orthorhombic titanium disilicide (TiSi2) (space group Fddd), Ru-on-Ti substitution, with a the shortest axis and c the longest; r2SCAN (remark: not checked against measurements); relative formation energy of Ru (most stable site = 0) under extreme Ti-rich conditions, at which a native defect forms at no energy cost: 0.00 eV; relative formation energy of Ru (most stable site = 0) under extreme Si-rich conditions, at which a native defect forms at no energy cost: 0.00 eV; E_f − E_f,min for Ru sites at mid-range chemical potentials: 0.00 eV
cubic cobalt monosilicide (CoSi) (space group P213), Ru-on-Co substitution; r2SCAN (remark: not checked against measurements); relative formation energy of Ru (most stable site = 0) under extreme Co-rich conditions, at which a native defect forms at no energy cost: 0.00 eV; relative formation energy of Ru (most stable site = 0) under extreme Si-rich conditions, at which a native defect forms at no energy cost: 0.00 eV; E_f − E_f,min for Ru sites at mid-range chemical potentials: 0.00 eV
cubic nickel monoaluminide (NiAl) (space group Pm-3m), Ru-on-Ni substitution; RPBE (remark: not checked against measurements); relative formation energy of Ru (most stable site = 0) under extreme Ni-rich conditions, at which a native defect forms at no energy cost: 0.00 eV; relative formation energy of Ru (most stable site = 0) under extreme Al-rich conditions, at which a native defect forms at no energy cost: 0.00 eV; E_f − E_f,min for Ru sites at mid-range chemical potentials: 0.00 eV
Al3Zr (space group I4/mmm), Ru on Al's site, the 4c Al site, D023 structure; PBEsol (remark: not checked against measurements); relative formation energy of Ru (most stable site = 0) under extreme Al-rich conditions, at which a native defect forms at no energy cost: 1.51 eV; relative formation energy of Ru (most stable site = 0) under extreme Zr-rich conditions, at which a native defect forms at no energy cost: 0.00 eV; E_f − E_f,min for Ru sites at mid-range chemical potentials: 0.00 eV
cubic rhodium aluminide (RhAl) (space group Pm-3m), Ru-on-Rh substitution; r2SCAN (remark: not checked against measurements); relative formation energy of Ru (most stable site = 0) under extreme Rh-rich conditions, at which a native defect forms at no energy cost: 0.00 eV; relative formation energy of Ru (most stable site = 0) under extreme Al-rich conditions, at which a native defect forms at no energy cost: 0.00 eV; E_f − E_f,min for Ru sites at mid-range chemical potentials: 0.00 eV
Al3Nb (space group I4/mmm), Ru on Al's site, the 2b Al site, D022 structure; RPBE (remark: not checked against measurements); relative formation energy of Ru (most stable site = 0) under extreme Al-rich conditions, at which a native defect forms at no energy cost: 3.65 eV; relative formation energy of Ru (most stable site = 0) under extreme Nb-rich conditions, at which a native defect forms at no energy cost: 0.60 eV; E_f − E_f,min for Ru sites at mid-range chemical potentials: 1.74 eV
CoSi2 (space group Fm-3m), Ru on Co's site; RPBE (remark: not checked against measurements); relative formation energy of Ru (most stable site = 0) under extreme Co-rich conditions, at which a native defect forms at no energy cost: 0.48 eV; relative formation energy of Ru (most stable site = 0) under extreme Si-rich conditions, at which a native defect forms at no energy cost: 0.00 eV; E_f − E_f,min for Ru sites at mid-range chemical potentials: 0.03 eV
tetragonal copper dialuminide (CuAl2) (space group I4/mcm), Ru-on-Al substitution; r2SCAN (remark: not checked against measurements); relative formation energy of Ru (most stable site = 0) under extreme Cu-rich conditions, at which a native defect forms at no energy cost: 0.38 eV; relative formation energy of Ru (most stable site = 0) under extreme Al-rich conditions, at which a native defect forms at no energy cost: 1.71 eV; E_f − E_f,min for Ru sites at mid-range chemical potentials: 1.05 eV